Stillinger-Weber (force field) gives ordered CdS₀.₇₅Te₀.₂₅ (P3m1) a compression modulus of 56 GPa.
CHGNet 0.3.0 (machine-learned potential) gives Cd₂BaP₂ (P3̄m1) a compression modulus of 34 GPa.
LDA predicts that cubic barium titanate (Pm3̄m) (optimized at 4 GPa from an initial Imma geometry) has a compression modulus of 216 GPa. In the lab, BaTiO3 (cubic perovskite, Pm-3m) at ambient pressure shows a bulk modulus of 200 GPa.
PET-OMAD-S (machine-learned potential) gives VTaN₂ (Imm2) a compression modulus of 311 GPa.
SevenNet-0 (machine-learned potential) predicts that Ti4Ga2CN (P-3m1) has a compression modulus of 150 GPa.
optB86b-vdW gives Cu3Au-type PtNi₃ a compression modulus of 219 GPa.
PBE+D3(BJ) predicts that zinc blende gallium arsenide has a compression modulus of 68 GPa. Measurements on it find a bulk modulus of 75.5 GPa (300 K, adiabatic).
MACE-MPA-0 (machine-learned potential) gives Al₆C₃P₂ (R3̄m) a compression modulus of 124 GPa.
rev-vdW-DF2 predicts that 1T-platinum disulfide has a compression modulus of 52 GPa.
EAM (force field) predicts that CuTi (R3̄m) (remark: doubtful: it relaxed to a cell whose proportions differ from the given one's by over 8%) has a compression modulus of 90 GPa.
EAM (force field) gives Fe5Co2PtNi2 (P4/mmm) (remark: doubtful: it relaxed to a cell whose proportions differ from the given one's by over 8%) a compression modulus of 174 GPa.
PET-OMat-S (machine-learned potential) gives Al3NPAs (P3m1) a compression modulus of 88 GPa.